ScSbO4 (C2/c, No. 15) by r2SCAN → nearest-neighbour bond length d(Sb–O) 1.92 Å, nearest-neighbour bond length d(Sc–O) 2.08 Å
Ca2Au3Si (Cm, No. 8) by r2SCAN → volume-normalized absorption cross section of a small nanosphere in water (400–700 nm) 19 μm²/μm³, volume-normalized absorption cross section of a small nanosphere in water (700–1350 nm) 5.7 μm²/μm³
RbLuTe2 (P63/mmc) by HSE06 → computed VBM–CBM gap 2.05 eV
RbLiU2S5 (I4/mcm, No. 140) by r2SCAN → electric field gradient (EFG) V_zz at rubidium nuclei -1.93 ×10²¹ V/m², EFG asymmetry (Rb) 0.00, unsigned quadrupole coupling constant (QCC) of Rb 6.24 MHz, highest NQR transition frequency for Rb 3.12 MHz, electric field gradient (EFG) V_zz at lithium nuclei -0.091 ×10²¹ V/m², EFG asymmetry (Li) 0.00
PdPt4S8 (R-3m, No. 166) by r2SCAN → mean atoms-in-molecules (AIM) basin volume for Pd 17.2 Å^3, mean atoms-in-molecules (AIM) basin volume for Pt 16.0 Å^3, mean atoms-in-molecules (AIM) basin volume for S 21.8 Å^3
Sc10Ga3Ge3 (P-62m, No. 189) by r2SCAN → density of states at the Fermi energy 0.48 per eV per atom
BaNiRuAs2 (I-4m2, No. 119), 99Ru Mössbauer spectrum by r2SCAN → chemical isomer shift of Ru relative to ruthenium metal -0.43 mm/s, Ru quadrupole coupling constant -0.12 mm/s, electric field gradient (EFG) V_zz at ruthenium nuclei -1.50 ×10²¹ V/m², EFG asymmetry (Ru) 0.00
EuIn (P4/mmm, No. 123) by r2SCAN (remark: metallic, and in good metals electrons carry most of the heat) → ratio of bulk modulus to shear modulus 1.81, longitudinal sound velocity 2.99 km/s, transverse speed of sound 1.69 km/s, Debye sound velocity v_D 1.88 km/s, Debye temperature θ_D 179 K, theoretical minimum κ_L 0.36 W/m-K
CrNiPt2 (I4/mmm, No. 139) by r2SCAN → cell volume per atom 13.7 A^3/atom
KYCdCl6 (P-31c, No. 163) by r²SCAN+rVV10 → electron band mass 1.10 m_e
HgMn(SCN)4 (I-4, No. 82) by r2SCAN → ratio of bulk modulus to shear modulus 2.00, longitudinal sound velocity 2.27 km/s, transverse speed of sound 1.24 km/s, Debye sound velocity v_D 1.39 km/s, Debye temperature θ_D 151 K, theoretical minimum κ_L 0.36 W/m-K
YPd5S (P4/mmm) by r2SCAN → Im ε_inter at ħω = 0.5 eV 37, Im ε_inter at ħω = 0.75 eV 20, Im ε_inter at ħω = 1 eV 21, Im ε_inter at ħω = 1.25 eV 26, Im ε_inter at ħω = 1.5 eV 30, Im ε_inter at ħω = 2 eV 20